First-principles data

Formula & System & Method & Remark & Relative energy with respect to the ferroelectric Pca2_1 film [meV per formula unit] \\
\hline
polar orthorhombic (Pca21) Hf0.5Zr0.5O2 with Sc on 12.5% of the cation sites and compensating vacancies on 3.12% of the O sites & clamped to the polar phase's (001) plane at 0% biaxial strain, in its own lowest orientation, one quasi-random Hf14Zr14Sc4O62 cell & DFT (PBEsol) & not checked against measurements & 0.0 \\
yttrium-doped ZrO2, antipolar orthorhombic phase (Pbca), 12.5% of cation sites doped, 3.12% of oxygen sites vacant as compensation & in-plane lattice fixed to the polar phase's (001) plane at -2% biaxial strain, most stable orientation of this phase, one Zr28Y4O62 special quasirandom structure & HSE06 on r2SCAN+rVV10 geometries & not checked against measurements; a more distorted form of the stress-free polar phase is lower & -41.9 \\